- Cs2SrBr2Cl2 (I212121): r2SCAN+rVV10 E_f -2.4 eV/atom